Relaxed structures from a DFT study of one Kr atom in amorphous GeS2

They can include metastable forms, forms that only their symmetry keeps from distorting, and reference structures, such as a clean host or a free molecule. Many lattices were held, and may come from another functional. Learned potentials proposed many of the starting structures, and made any amorphous part.

A cell of the film with one added Kr (34 Ge, 1 Kr and 68 S atoms), relaxed in r2SCAN+rVV10:
103
Lattice="14.9965 0.2922 0.1177 0.3114 13.8391 -0.1146 0.1406 -0.1104 13.7035" pbc="T T T"
S 11.913 0.323 0.254
Ge 11.658 5.234 0.387
S 3.296 3.667 0.453
Ge 1.707 1.627 0.562
S 12.487 10.4 0.563
S 6.198 5.596 0.683
S 1.479 9.998 0.722
S 8.533 1.937 0.924
S 9.622 5.508 1.18
S 3.203 13.861 1.198
Ge 14.917 4.82 1.531
Ge 12.326 12.394 1.47
Ge 10.352 0.919 1.729
S 15.03 2.621 1.936
S 4.97 8.993 1.938
Ge 4.835 4.398 1.971
Ge 9.29 3.591 2.226
S 12.936 5.475 2.223
Ge 6.013 7.079 2.388
S 14.309 12.625 2.505
S 8.384 9.434 2.642
S 6.088 12.385 2.629
S 10.457 12.766 2.624
S 1.421 5.59 2.678
S 5.167 2.34 2.757
S 14.199 8.816 2.929
S 11.048 2.547 3.09
Ge 6.364 10.253 3.149
S 7.95 7.589 3.43
S 4.601 5.838 3.628
S 7.986 4.388 3.838
Ge 14.259 10.862 3.874
Ge 0.287 6.994 4.013
Ge 6.695 2.667 4.352
S 7.884 0.802 4.521
Ge 6.6 13.111 4.694
S 12.325 11.118 4.917
S 1.032 11.085 4.961
S 12.076 7.299 5.201
S 1.989 7.622 5.304
S 6.061 10.101 5.368
S 13.802 6.313 5.558
S 4.707 13.707 5.72
S 7.569 11.432 5.791
Ge 12.347 9.311 6.204
S 1.368 1.368 6.256
S 5.875 3.274 6.325
Ge 1.039 9.345 6.339
S 9.498 3.038 6.55
Kr 6.376 6.768 6.468
S 12.895 2.505 6.612
S 10.392 9.835 7.132
S 2.857 4.574 7.286
Ge 7.571 2.605 7.615
S 9.665 6.256 7.611
S 14.123 9.264 7.584
S 2.586 10.128 7.71
Ge 14.595 1.58 7.759
Ge 11.094 2.253 7.883
Ge 5.114 0.058 7.959
Ge 2.268 2.513 7.954
S 14.489 13.271 8.086
S 7.308 0.468 8.17
S 10.531 0.206 8.468
Ge 9.945 8.242 8.589
S 5.323 11.952 8.939
S 3.918 1.541 9.121
Ge 2.972 5.678 9.217
S 4.534 7.263 9.231
S 0.456 2.551 9.263
Ge 2.783 8.627 9.346
Ge 9.354 4.998 9.416
S 7.955 8.738 9.419
S 7.472 3.807 9.493
S 1.202 7.036 9.456
Ge 12.704 13.465 9.471
S 11.26 3.76 9.611
S 11.681 8.045 9.957
S 12.385 11.448 10.227
Ge 14.775 11.163 10.364
S 8.633 12.218 10.697
S 12.981 1.325 10.845
S 3.227 4.161 10.826
Ge 6.381 12.358 10.923
S 2.935 10.039 11.055
Ge 8.225 10.083 11.19
S 9.106 5.811 11.476
Ge 10.933 2.222 11.614
Ge 10.559 7.485 11.771
S 6.156 10.342 11.936
S 14.802 8.917 12.005
S 1.806 1.266 12.143
S 5.374 0.238 12.166
S 14.987 12.506 12.356
Ge 3.485 13.15 12.53
Ge 1.968 8.739 12.571
Ge 2.52 5.101 12.725
S 9.516 9.188 12.757
S 0.333 4.908 12.925
S 12.48 3.388 12.983
S 3.44 7.096 12.994
S 12.219 7.097 13.162
Ge 14.69 10.675 13.48

A cell of the film with one added Kr (34 Ge, 1 Kr and 68 S atoms), relaxed in r2SCAN+rVV10:
103
Lattice="14.9965 0.2922 0.1177 0.3114 13.8391 -0.1146 0.1406 -0.1104 13.7035" pbc="T T T"
S 11.959 0.41 0.244
Ge 11.655 5.302 0.413
S 3.371 3.654 0.456
S 12.616 10.496 0.46
Ge 1.796 1.651 0.555
S 1.609 10.261 0.576
S 8.554 1.986 0.937
S 6.241 5.536 0.928
S 3.294 13.865 1.148
S 9.64 5.58 1.277
Ge 12.387 12.457 1.42
Ge 14.935 4.755 1.516
Ge 10.381 0.96 1.721
S 0.091 2.27 1.816
Ge 4.804 4.344 2.121
S 12.978 5.466 2.219
S 5.023 8.907 2.169
Ge 9.3 3.623 2.265
S 14.348 12.67 2.494
S 10.493 12.779 2.558
S 1.415 5.469 2.747
Ge 6.03 6.982 2.653
S 14.332 8.816 2.802
S 6.117 12.272 2.8
S 5.133 2.283 2.892
S 8.42 9.29 2.961
S 11.06 2.566 3.116
Ge 6.401 10.16 3.399
S 4.566 5.746 3.828
S 7.919 7.477 3.788
Ge 14.292 10.849 3.787
S 7.994 4.353 3.907
Ge 0.312 6.99 3.978
Ge 6.685 2.657 4.453
S 7.871 0.79 4.62
S 12.337 11.074 4.805
Ge 6.604 13.086 4.832
S 1.026 11.093 4.926
S 12.075 7.298 5.135
S 1.994 7.625 5.312
S 13.81 6.335 5.521
S 6.083 10.068 5.623
S 4.712 13.729 5.83
S 7.565 11.446 5.998
Ge 12.345 9.304 6.142
S 1.344 1.202 6.323
Ge 1.023 9.361 6.304
S 5.92 3.409 6.414
S 12.901 2.483 6.61
S 9.498 3.118 6.578
S 10.419 9.889 7.095
S 2.69 4.448 7.21
S 14.101 9.262 7.534
S 9.403 6.412 7.644
Ge 7.597 2.68 7.69
Ge 14.549 1.523 7.79
S 2.43 10.218 7.779
Ge 11.096 2.33 7.894
Ge 2.221 2.408 7.987
Ge 5.13 0.1 8.059
S 14.356 13.229 8.126
S 7.315 0.546 8.241
S 10.462 0.306 8.493
S 4.431 7.216 8.483
Ge 9.928 8.363 8.608
Ge 2.96 5.639 9.06
S 5.405 12.029 9.095
S 3.91 1.583 9.193
Ge 2.814 8.568 9.217
S 0.418 2.461 9.308
Ge 9.364 5.101 9.438
S 1.243 6.994 9.533
S 8.001 8.988 9.487
Ge 12.589 13.514 9.527
S 7.549 3.821 9.605
S 11.305 3.899 9.56
S 11.703 8.06 9.911
Ge 14.721 11.254 10.224
S 12.314 11.486 10.264
S 3.44 4.333 10.826
S 8.783 12.406 10.756
S 12.901 1.391 10.854
S 3.273 9.76 11.032
Ge 6.535 12.572 11.018
Ge 8.354 10.28 11.285
S 9.235 5.849 11.535
Ge 10.87 2.381 11.567
Kr 5.991 7.099 11.645
Ge 10.64 7.567 11.783
S 14.896 8.969 11.986
S 1.9 1.339 12.127
S 5.481 0.485 12.165
S 6.349 10.636 12.166
S 15.057 12.623 12.164
Ge 3.628 13.258 12.457
Ge 2.035 8.752 12.575
Ge 2.528 5.097 12.737
S 9.643 9.287 12.792
S 0.358 4.705 12.874
S 12.42 3.436 13.005
S 12.283 7.151 13.187
Ge 14.798 10.816 13.34
S 3.096 7.056 13.579

A cell of the film with one added Kr (34 Ge, 1 Kr and 68 S atoms), relaxed in r2SCAN+rVV10:
103
Lattice="14.9965 0.2922 0.1177 0.3114 13.8391 -0.1146 0.1406 -0.1104 13.7035" pbc="T T T"
Ge 11.64 5.309 0.337
S 12.098 0.425 0.374
S 3.313 3.636 0.422
Kr 8.482 12.31 0.444
Ge 1.69 1.651 0.525
S 1.545 10.035 0.684
S 12.553 10.516 0.655
S 6.173 5.588 0.802
S 8.731 1.952 1.051
S 9.626 5.605 1.201
S 3.145 13.856 1.169
Ge 14.938 4.873 1.447
Ge 12.55 12.513 1.604
Ge 10.61 1.071 1.9
S 15.013 2.678 1.884
Ge 4.818 4.302 2.008
S 12.985 5.626 2.113
S 4.805 8.835 2.179
Ge 9.378 3.69 2.285
S 1.472 5.61 2.587
Ge 5.928 6.96 2.583
S 14.57 12.619 2.553
S 5.234 2.231 2.685
S 8.225 9.329 2.827
S 5.769 12.214 2.82
S 14.287 8.82 2.926
S 10.856 13.006 2.961
S 11.211 2.796 3.172
Ge 6.192 10.117 3.366
S 7.827 7.496 3.671
S 4.573 5.622 3.773
S 7.991 4.334 3.888
Ge 14.39 10.848 3.896
Ge 0.36 6.971 3.98
Ge 6.696 2.587 4.334
S 7.782 0.658 4.52
Ge 6.448 13.028 4.792
S 12.446 11.087 4.936
S 1.138 11.026 5.021
S 12.136 7.213 5.173
S 2.045 7.557 5.315
S 13.882 6.246 5.498
S 5.967 9.984 5.598
S 4.577 13.703 5.79
S 7.441 11.379 5.927
Ge 12.401 9.232 6.16
S 1.297 1.289 6.305
S 5.865 3.295 6.282
Ge 1.076 9.263 6.36
S 9.431 2.924 6.538
S 12.832 2.431 6.63
S 10.382 9.739 6.974
S 2.773 4.495 7.25
S 9.327 6.191 7.492
Ge 7.496 2.542 7.606
S 14.148 9.165 7.581
S 2.569 10.103 7.744
Ge 14.522 1.535 7.803
Ge 11.025 2.2 7.9
Ge 5.318 13.869 7.895
Ge 2.193 2.461 7.984
S 7.209 0.411 8.154
S 14.417 13.228 8.152
Ge 9.851 8.16 8.421
S 10.458 0.16 8.503
S 4.595 7.193 8.926
S 5.191 11.921 8.969
Ge 3.022 5.625 9.147
S 3.856 1.536 9.171
S 0.379 2.531 9.287
Ge 2.876 8.568 9.317
S 7.908 8.729 9.307
Ge 9.229 4.965 9.352
S 7.407 3.699 9.508
S 1.289 6.994 9.517
Ge 12.619 13.425 9.522
S 11.173 3.779 9.562
S 11.621 7.841 9.722
Ge 14.769 11.163 10.339
S 12.364 11.394 10.269
S 8.57 12.2 10.495
S 3.345 4.162 10.8
S 12.878 1.316 10.868
Ge 6.344 12.312 10.896
S 3.021 9.97 11.036
Ge 8.239 10.073 11.058
S 9.015 5.82 11.404
Ge 10.85 2.274 11.618
Ge 10.536 7.444 11.604
S 6.202 10.286 11.899
S 14.829 8.913 12.031
S 1.801 1.282 12.107
S 5.372 0.187 12.168
S 15.02 12.515 12.316
Ge 3.447 13.143 12.499
Ge 2.007 8.723 12.561
S 9.645 9.236 12.557
Ge 2.57 5.094 12.676
S 0.379 4.904 12.833
S 12.418 3.409 12.988
S 3.48 7.082 12.995
S 12.216 7.1 12.985
Ge 14.735 10.696 13.469

A cell of the film with one added Kr (34 Ge, 1 Kr and 68 S atoms), relaxed in r2SCAN+rVV10:
103
Lattice="14.6854 0.0583 -0.0755 0.0581 14.6414 -0.42 -0.0757 -0.42 13.9816" pbc="T T T"
Ge 13.592 11.762 -0.194
S 0.355 10.083 0.051
S 9.802 14.105 0.445
S 7.578 11.133 0.497
Ge 7.581 13.343 0.518
S 8.102 6.057 0.552
S 14.565 13.58 0.643
S 11.728 10.992 0.841
Ge 7.431 3.965 0.945
Kr 3.26 1.076 0.957
Ge 1.585 7.25 1.12
S 3.049 8.943 1.114
S 9.296 3.017 1.803
S 2.384 5.373 2.04
Ge 10.894 12.662 1.958
S 3.208 12.213 2.075
S 5.619 3.874 2.23
Ge 8.949 0.968 2.538
Ge 7.739 7.005 2.546
S 5.619 7.612 2.491
S 14.616 7.672 2.491
Ge 1.112 12.863 2.488
S 6.928 0.047 2.615
Ge 8.039 10.6 2.625
S 9.181 8.698 2.703
Ge 2.468 10.231 2.844
S 12.212 14.046 3.038
S 0.424 10.96 3.438
Ge 0.754 5.757 3.517
S 9.482 12.033 3.538
S 13.943 4.188 3.694
S 6.239 11.012 3.835
S 0.859 0.175 3.997
S 4.638 14.204 4.102
Ge 6.503 4.342 4.21
S 8.347 5.59 4.164
Ge 5.405 8.975 4.249
Ge 10.506 0.601 4.427
S 3.264 9.331 4.734
S 7.218 2.426 5.134
S 11.516 2.425 5.162
Ge 2.644 0.357 5.298
S 4.886 5.287 5.426
S 3.355 2.488 5.544
Ge 5.292 1.377 5.636
S 1.344 5.939 5.658
Ge 14.281 4.619 5.86
S 6.547 8.529 6.081
S 11.867 11.602 6.15
S 14.012 8.566 6.261
S 9.71 -0.12 6.381
S 10.287 8.276 6.4
S 12.417 5.421 6.759
Ge 6.162 6.449 6.827
Ge 12.234 9.447 6.83
S 2.228 14.158 6.881
S 0.191 2.69 6.969
Ge 11.313 1.29 7.11
S 8.153 5.612 7.388
S 4.838 11.691 7.367
S 13.203 0.161 7.522
S 5.894 0.633 7.631
S 8.677 11.085 7.718
Ge 4.304 13.855 7.689
Ge 12.541 12.81 7.848
S 3.135 10.963 8.25
Ge 9.617 9.14 8.304
S 14.571 12.033 8.501
S 10.518 2.621 8.677
Ge 11.9 4.396 8.684
S 5.33 6.622 8.891
Ge 0.629 3.376 9.038
S 2.186 4.997 9.144
S 11.665 9.597 9.149
Ge 7.517 6.352 9.382
Ge 9.216 12.349 9.429
S 11.073 13.553 9.38
S 7.477 13.746 9.577
S 10.739 5.952 9.692
Ge 12.708 7.324 9.762
S 4.112 14.028 9.92
S 5.089 2.914 10.026
S 8.345 8.341 9.956
S 1.51 1.593 10.057
S 13.57 4.127 10.142
Ge 3.566 11.892 10.259
S 0.551 9.043 10.406
Ge 0.102 11.23 10.658
Ge 3.316 4.028 10.808
S 5.358 10.756 11.007
S 8.015 4.992 11.073
Ge 6.902 12.336 11.195
S 8.912 11.368 11.444
Ge 6.1 4.052 11.635
S 12.947 11.857 11.716
S 1.883 12.097 11.716
S 1.891 2.616 11.807
S 12.394 7.773 12.089
S 4.388 5.36 12.265
Ge 14.487 8.301 12.308
S 6.305 13.704 12.873
S 1.044 6.435 12.958
S 6.763 2.479 13.093

A cell of the film with one added Kr (34 Ge, 1 Kr and 68 S atoms), relaxed in r2SCAN+rVV10:
103
Lattice="14.6854 0.0583 -0.0755 0.0581 14.6414 -0.42 -0.0757 -0.42 13.9816" pbc="T T T"
Ge 13.592 11.771 -0.195
S 0.353 10.09 0.054
S 9.807 14.11 0.439
S 8.108 6.06 0.546
S 7.577 11.139 0.499
Ge 7.587 13.349 0.522
S 14.566 13.588 0.642
S 11.729 10.998 0.84
Ge 7.447 3.964 0.939
Ge 1.582 7.254 1.125
S 3.045 8.948 1.12
S 9.318 3.022 1.793
S 2.386 5.381 2.047
Ge 10.899 12.669 1.957
S 3.209 12.222 2.076
S 5.627 3.864 2.216
Ge 8.963 0.975 2.532
Ge 7.739 7.009 2.538
S 5.619 7.617 2.485
S 14.61 7.672 2.493
Ge 1.113 12.87 2.487
S 6.942 0.055 2.619
Ge 8.043 10.604 2.627
S 9.183 8.7 2.702
Ge 2.471 10.241 2.849
S 12.22 14.053 3.035
S 0.426 10.97 3.445
Ge 0.757 5.763 3.525
S 9.488 12.037 3.538
S 13.947 4.19 3.694
S 6.245 11.015 3.839
S 0.876 0.2 3.969
S 4.637 14.218 4.08
Ge 6.5 4.339 4.2
S 8.342 5.59 4.155
Ge 5.408 8.977 4.247
Ge 10.513 0.608 4.426
S 3.269 9.338 4.736
S 7.218 2.43 5.136
S 11.518 2.432 5.167
Ge 2.647 0.361 5.293
S 4.883 5.285 5.417
Ge 5.294 1.376 5.635
S 3.357 2.489 5.569
S 1.339 5.945 5.668
Ge 14.28 4.621 5.864
S 6.55 8.523 6.076
S 11.868 11.604 6.155
S 14.015 8.57 6.284
S 9.715 -0.115 6.38
S 10.287 8.282 6.404
S 12.412 5.418 6.758
Ge 6.161 6.443 6.821
Ge 12.234 9.451 6.841
S 2.227 14.137 6.863
S 0.188 2.694 6.98
Ge 11.317 1.295 7.114
S 8.152 5.607 7.386
S 4.835 11.669 7.367
S 13.204 0.162 7.525
S 5.899 0.606 7.62
S 8.673 11.093 7.723
Ge 4.302 13.835 7.676
Ge 12.538 12.814 7.853
Ge 9.613 9.146 8.306
S 3.131 10.946 8.254
S 14.569 12.039 8.504
S 10.53 2.618 8.692
Ge 11.899 4.403 8.688
S 5.328 6.618 8.886
Ge 0.627 3.376 9.051
S 2.201 4.978 9.155
S 11.659 9.604 9.157
Ge 7.515 6.349 9.378
Ge 9.209 12.355 9.436
S 11.069 13.557 9.386
S 7.471 13.753 9.587
S 10.736 5.956 9.698
Ge 12.703 7.333 9.767
S 4.103 14.02 9.905
S 5.097 2.891 10.032
S 8.341 8.34 9.954
S 1.486 1.58 10.07
S 13.572 4.151 10.148
Ge 3.562 11.885 10.259
S 0.547 9.043 10.411
Ge 0.1 11.23 10.658
Ge 3.321 3.998 10.82
S 5.355 10.756 11.011
S 8.015 4.994 11.072
Ge 6.893 12.341 11.203
S 8.904 11.374 11.451
Ge 6.108 4.04 11.634
S 12.945 11.862 11.715
S 1.881 12.092 11.717
S 1.891 2.594 11.822
S 12.394 7.772 12.097
S 4.389 5.334 12.275
Ge 14.485 8.304 12.313
S 6.295 13.707 12.885
Kr 12.43 1.353 13.044
S 1.047 6.442 12.963
S 6.791 2.47 13.087

A cell of the film with one added Kr (34 Ge, 1 Kr and 68 S atoms), relaxed in r2SCAN+rVV10:
103
Lattice="14.6854 0.0583 -0.0755 0.0581 14.6414 -0.42 -0.0757 -0.42 13.9816" pbc="T T T"
Ge 13.592 11.755 -0.195
Kr 13.159 2.641 0.109
S 0.348 10.071 0.055
S 9.815 14.116 0.436
S 8.111 6.068 0.549
S 7.582 11.143 0.496
Ge 7.592 13.353 0.515
S 14.564 13.575 0.637
S 11.725 10.993 0.84
Ge 7.446 3.974 0.942
Ge 1.571 7.24 1.126
S 3.038 8.93 1.116
S 9.313 3.03 1.802
S 2.375 5.364 2.043
Ge 10.902 12.67 1.954
S 3.208 12.209 2.071
S 5.626 3.877 2.218
Ge 8.969 0.979 2.53
Ge 7.744 7.017 2.542
S 5.623 7.622 2.484
S 14.608 7.66 2.503
Ge 1.114 12.862 2.48
S 6.949 0.059 2.614
Ge 8.043 10.609 2.624
S 9.187 8.708 2.702
Ge 2.465 10.228 2.841
S 12.224 14.054 3.03
S 0.422 10.962 3.437
Ge 0.758 5.75 3.533
S 9.486 12.045 3.533
S 13.95 4.177 3.717
S 6.245 11.017 3.837
S 0.878 0.194 3.959
S 4.639 14.222 4.081
Ge 6.502 4.347 4.202
S 8.345 5.598 4.159
Ge 5.407 8.98 4.246
Ge 10.52 0.608 4.423
S 3.265 9.332 4.73
S 7.218 2.436 5.133
S 11.527 2.429 5.171
Ge 2.646 0.366 5.287
S 4.885 5.292 5.418
Ge 5.293 1.385 5.631
S 3.354 2.495 5.556
S 1.351 5.936 5.674
Ge 14.289 4.617 5.883
S 6.544 8.532 6.081
S 11.869 11.605 6.145
S 13.999 8.557 6.243
S 9.716 -0.117 6.374
S 10.276 8.281 6.394
S 12.424 5.42 6.778
Ge 6.16 6.45 6.823
Ge 12.226 9.446 6.816
S 2.226 14.147 6.86
S 0.194 2.691 7.002
Ge 11.317 1.289 7.115
S 8.152 5.615 7.385
S 4.84 11.682 7.354
S 13.205 0.159 7.527
S 5.894 0.624 7.62
S 8.677 11.094 7.72
Ge 4.303 13.845 7.67
Ge 12.541 12.806 7.849
S 3.138 10.952 8.236
Ge 9.615 9.145 8.301
S 14.568 12.02 8.498
S 10.519 2.614 8.688
Ge 11.895 4.393 8.699
S 5.329 6.623 8.888
Ge 0.62 3.38 9.073
S 11.668 9.597 9.14
S 2.173 5.004 9.182
Ge 7.517 6.355 9.378
Ge 9.214 12.353 9.434
S 11.075 13.552 9.383
S 7.478 13.753 9.579
S 10.732 5.958 9.691
Ge 12.704 7.325 9.758
S 4.106 14.022 9.9
S 5.084 2.919 10.034
S 8.343 8.346 9.951
S 1.503 1.595 10.089
S 13.556 4.131 10.17
Ge 3.564 11.886 10.244
S 0.551 9.033 10.411
Ge 0.101 11.22 10.657
Ge 3.314 4.028 10.834
S 5.358 10.758 10.998
S 8.016 4.999 11.07
Ge 6.896 12.343 11.196
S 8.905 11.374 11.449
Ge 6.105 4.056 11.638
S 12.947 11.851 11.714
S 1.886 12.087 11.707
S 1.898 2.611 11.841
S 12.387 7.772 12.085
S 4.395 5.361 12.282
Ge 14.48 8.291 12.309
S 6.301 13.71 12.878
S 1.027 6.421 12.966
S 6.79 2.484 13.089

A cell of the film with one added Kr (34 Ge, 1 Kr and 68 S atoms), relaxed in r2SCAN+rVV10:
103
Lattice="14.6854 0.0583 -0.0755 0.0581 14.6414 -0.42 -0.0757 -0.42 13.9816" pbc="T T T"
Ge 13.593 11.763 -0.202
S 0.358 10.086 0.046
Kr 12.552 4.872 0.172
S 9.812 14.111 0.436
S 8.132 6.061 0.549
S 7.587 11.137 0.493
Ge 7.59 13.347 0.514
S 14.565 13.579 0.637
S 11.73 10.995 0.836
Ge 7.459 3.969 0.941
Ge 1.543 7.236 1.119
S 3.03 8.912 1.121
S 9.322 3.024 1.806
S 2.336 5.353 2.032
Ge 10.904 12.668 1.954
S 3.208 12.201 2.061
S 5.634 3.88 2.211
Ge 8.967 0.972 2.53
Ge 7.756 7.012 2.539
S 5.635 7.62 2.477
S 14.577 7.661 2.491
Ge 1.116 12.859 2.477
S 6.945 0.055 2.61
Ge 8.051 10.602 2.622
S 9.2 8.704 2.698
Ge 2.466 10.223 2.839
S 12.222 14.051 3.036
S 0.424 10.961 3.437
Ge 0.719 5.747 3.52
S 9.49 12.04 3.533
S 13.907 4.183 3.718
S 6.252 11.012 3.833
S 0.88 0.191 3.956
S 4.638 14.22 4.065
Ge 6.506 4.346 4.198
S 8.35 5.594 4.16
Ge 5.413 8.976 4.24
Ge 10.514 0.605 4.426
S 3.273 9.332 4.729
S 7.219 2.432 5.128
S 11.51 2.431 5.171
Ge 2.648 0.36 5.282
S 4.886 5.289 5.412
Ge 5.296 1.376 5.621
S 3.358 2.488 5.561
S 1.332 5.935 5.655
Ge 14.274 4.615 5.882
S 6.55 8.526 6.076
S 11.86 11.599 6.145
S 14.002 8.559 6.264
S 9.711 -0.12 6.377
S 10.278 8.273 6.397
S 12.416 5.42 6.791
Ge 6.162 6.446 6.819
Ge 12.225 9.444 6.829
S 2.231 14.131 6.851
S 0.187 2.687 6.993
Ge 11.309 1.291 7.116
S 8.151 5.607 7.385
S 4.842 11.666 7.352
S 13.198 0.159 7.52
S 5.904 0.604 7.605
S 8.669 11.086 7.716
Ge 4.308 13.832 7.66
Ge 12.535 12.807 7.842
S 3.136 10.943 8.234
Ge 9.605 9.138 8.299
S 14.564 12.024 8.489
S 10.515 2.612 8.692
Ge 11.893 4.39 8.71
S 5.324 6.612 8.882
Ge 0.616 3.362 9.069
S 11.653 9.595 9.146
S 2.181 4.975 9.175
Ge 7.51 6.344 9.378
Ge 9.209 12.346 9.429
S 11.068 13.547 9.378
S 7.474 13.748 9.577
S 10.731 5.947 9.717
Ge 12.691 7.328 9.772
S 8.334 8.337 9.95
S 4.109 14.016 9.889
S 5.098 2.89 10.028
S 1.496 1.569 10.072
S 13.559 4.116 10.174
Ge 3.562 11.883 10.24
S 0.547 9.04 10.4
Ge 0.099 11.227 10.648
Ge 3.32 3.991 10.823
S 5.353 10.755 10.999
S 8.013 4.99 11.071
Ge 6.893 12.338 11.194
S 8.902 11.367 11.444
Ge 6.109 4.032 11.635
S 12.946 11.858 11.708
S 1.882 12.094 11.698
S 1.904 2.574 11.827
S 12.38 7.804 12.093
S 4.391 5.325 12.28
Ge 14.48 8.307 12.303
S 6.299 13.704 12.877
S 1.027 6.435 12.95
S 6.81 2.47 13.089

A cell of the film with one added Kr (34 Ge, 1 Kr and 68 S atoms), relaxed in r2SCAN+rVV10:
103
Lattice="14.6854 0.0583 -0.0755 0.0581 14.6414 -0.42 -0.0757 -0.42 13.9816" pbc="T T T"
Ge 13.585 11.789 -0.173
S 0.357 10.117 0.072
S 7.539 11.158 0.542
Ge 7.576 13.367 0.533
S 9.799 14.127 0.462
S 8.125 6.088 0.593
S 14.552 13.598 0.683
S 11.721 11.011 0.858
Ge 7.468 3.993 1.004
Ge 1.533 7.218 1.078
S 3.021 8.894 1.13
S 9.324 3.051 1.886
S 2.298 5.299 1.936
Ge 10.895 12.684 1.976
S 3.207 12.207 2.057
S 5.632 3.93 2.261
S 14.533 7.595 2.419
Ge 1.119 12.858 2.505
S 6.923 0.089 2.615
Ge 8.952 0.987 2.563
Ge 7.751 7.041 2.581
S 5.625 7.632 2.553
S 9.186 8.738 2.729
Ge 8.031 10.632 2.667
Ge 2.473 10.227 2.838
S 12.209 14.066 3.067
Ge 0.66 5.654 3.411
S 0.431 10.953 3.455
S 9.478 12.071 3.558
S 13.848 4.092 3.65
S 6.258 11.023 3.917
S 0.883 0.181 4
S 4.652 14.22 4.11
Ge 6.515 4.382 4.245
S 8.355 5.637 4.207
Ge 5.413 8.986 4.316
Ge 10.49 0.6 4.459
S 3.267 9.377 4.744
S 7.243 2.45 5.123
S 11.464 2.442 5.2
Ge 2.664 0.388 5.303
S 3.377 2.521 5.516
S 4.907 5.296 5.497
S 1.306 5.84 5.526
Ge 5.312 1.41 5.616
Ge 14.254 4.542 5.813
S 11.855 11.592 6.142
S 6.486 8.549 6.199
S 13.975 8.545 6.172
S 9.692 -0.12 6.416
S 10.273 8.254 6.42
S 12.432 5.391 6.755
Ge 12.222 9.431 6.802
Ge 6.193 6.438 6.91
S 2.255 14.23 6.903
S 0.194 2.634 6.952
Ge 11.297 1.291 7.138
S 8.208 5.603 7.408
S 4.833 11.782 7.394
S 13.183 0.147 7.508
S 5.931 0.698 7.616
Ge 4.337 13.947 7.714
Kr 2.6 7.9 7.824
S 8.669 11.053 7.752
Ge 12.521 12.802 7.842
Ge 9.635 9.118 8.335
S 3.086 11.165 8.263
S 14.552 12.049 8.503
S 10.559 2.612 8.741
Ge 11.945 4.386 8.697
Ge 0.657 3.282 9.035
S 5.428 6.535 9.005
S 2.309 4.791 9.125
S 11.698 9.596 9.133
Ge 7.62 6.289 9.436
Ge 9.208 12.334 9.449
S 11.067 13.534 9.39
S 7.484 13.75 9.577
S 10.793 5.946 9.712
Ge 12.737 7.347 9.781
S 8.402 8.303 10.004
S 4.179 14.13 9.954
S 1.444 1.471 10.088
S 5.212 2.81 10.085
S 13.639 4.148 10.128
Ge 3.549 12.017 10.286
S 0.553 9.127 10.445
Ge 0.081 11.305 10.681
Ge 3.385 3.855 10.836
S 5.307 10.81 11.008
S 8.097 4.931 11.133
Ge 6.883 12.359 11.204
S 8.881 11.371 11.47
Ge 6.17 3.997 11.686
S 12.923 11.906 11.745
S 1.844 12.24 11.713
S 1.914 2.48 11.823
S 12.387 7.825 12.098
S 4.4 5.238 12.293
Ge 14.48 8.35 12.32
S 1.049 6.477 12.895
S 6.297 13.726 12.886
S 6.851 2.458 13.169

A cell of the film with one added Kr (34 Ge, 1 Kr and 68 S atoms), relaxed in r2SCAN+rVV10:
103
Lattice="14.6854 0.0583 -0.0755 0.0581 14.6414 -0.42 -0.0757 -0.42 13.9816" pbc="T T T"
Ge 13.569 11.777 -0.231
S 0.311 10.079 0.013
S 9.819 14.148 0.415
S 8.159 6.087 0.503
S 7.561 11.19 0.459
Ge 7.592 13.4 0.487
S 14.557 13.577 0.616
S 11.694 11.011 0.786
Ge 7.541 3.979 0.903
Ge 1.51 7.25 1.145
S 2.984 8.933 1.113
S 9.37 3.065 1.863
Ge 10.891 12.681 1.925
S 5.67 3.885 2.111
S 2.355 5.391 2.064
S 3.177 12.2 2.061
S 5.618 7.649 2.41
Ge 8.991 0.999 2.526
Ge 7.741 7.042 2.481
Ge 1.087 12.869 2.471
S 6.959 0.107 2.587
S 14.594 7.69 2.57
Ge 8.021 10.639 2.586
S 9.171 8.742 2.661
Ge 2.424 10.228 2.843
S 12.228 14.036 3.02
S 0.39 10.978 3.443
S 9.469 12.067 3.502
Ge 0.76 5.777 3.576
S 13.96 4.199 3.747
S 6.223 11.028 3.805
S 0.86 0.216 3.919
S 4.62 14.258 3.971
Ge 6.5 4.357 4.115
S 8.328 5.631 4.112
Ge 5.395 8.982 4.194
Ge 10.534 0.604 4.416
S 3.258 9.322 4.712
S 7.205 2.457 5.078
Ge 2.637 0.371 5.231
S 11.532 2.432 5.158
S 4.865 5.295 5.308
S 3.339 2.496 5.541
Ge 5.282 1.391 5.558
S 1.348 5.96 5.719
Ge 14.282 4.641 5.915
S 6.528 8.515 6.03
S 11.876 11.595 6.144
S 9.734 -0.117 6.369
S 10.257 8.305 6.388
S 14 8.558 6.365
Ge 6.138 6.422 6.741
S 12.395 5.429 6.775
S 2.233 14.088 6.773
Ge 12.206 9.451 6.859
S 0.184 2.711 7.021
Ge 11.344 1.285 7.098
S 8.13 5.602 7.331
S 4.875 11.664 7.292
S 13.242 0.148 7.449
S 5.906 0.584 7.525
Ge 4.306 13.82 7.595
S 8.652 11.15 7.701
Ge 12.592 12.812 7.818
S 3.191 10.908 8.191
Ge 9.553 9.178 8.278
S 14.626 12.065 8.496
S 10.55 2.586 8.693
Ge 11.865 4.409 8.695
S 5.271 6.544 8.794
Ge 0.578 3.344 9.118
S 11.583 9.624 9.167
S 2.219 4.864 9.295
Ge 7.456 6.337 9.315
S 11.135 13.584 9.341
Ge 9.257 12.415 9.391
S 7.579 13.89 9.55
S 10.654 5.946 9.674
Ge 12.6 7.354 9.777
S 4.081 14.023 9.819
S 8.232 8.358 9.877
S 5.154 2.782 10.021
S 1.342 1.463 10.052
S 13.533 4.201 10.172
Ge 3.613 11.875 10.182
S 0.349 8.996 10.365
Ge 0.108 11.206 10.636
Ge 3.34 3.77 10.883
S 5.487 10.856 10.889
S 7.965 5.025 11.038
Ge 6.957 12.476 11.145
S 8.941 11.455 11.411
Kr 3.632 8.264 11.523
Ge 6.151 3.92 11.637
S 1.961 11.943 11.688
S 12.973 11.923 11.682
S 1.901 2.345 11.828
S 12.264 7.775 12.111
Ge 14.365 8.274 12.315
S 4.368 4.996 12.454
S 6.306 13.776 12.852
S 7.083 2.431 13.037
S 0.869 6.382 13.019
